DFT results

Calculations on P on the S site (PS) (site 4 of 4) in a sheet of ordered Hf0.75Ti0.25SSe (substituted fraction x = 1/12) with r²SCAN+rVV10 (remark: doubtful) yield a work function of 6.27 eV.